Simulation summary

Within PET-MAD-S 1.6 (machine-learned potential), orthorhombic Ga2Se3 is found to have a formation energy from the elements of -0.70 eV per atom. In the lab, Ga2Se3 (phase not stated) shows a formation enthalpy of -406 kJ/mol (298 K, emf cell).
Ni3Au (C2/m) was studied in EAM (force field), where its incompressibility equals 139 GPa.
LaAuAlGa2 (Imm2) was studied in r²SCAN+SOC (remark: doubtful: it includes the strain energy of another functional's geometry), where its formation energy from the elements equals -0.77 eV per atom.
Within N12-SX, Sr2MnZnO2S2 (P3m1) is found to have a net spin moment of 0.62 μ_B/atom.
Within vdW-DF-cx, SrMg2Ge2 (I4/mmm) is found to have a calculated E_gap of 0.00 eV.
ZrTiMn2Co2Ga2 (P-4m2) (2 + 2 superlattice) was studied in DFT (PBEsol), where its net spin moment equals 0.24 μ_B/atom.
Au4CuIn (Cmmm) was studied in hybrid DFT (HSE06), where its calculated E_gap equals 0.00 eV.
NiSiGe (P4/nmm) (1 + 1 superlattice) was studied in DFT (r2SCAN), where its incompressibility equals 140 GPa.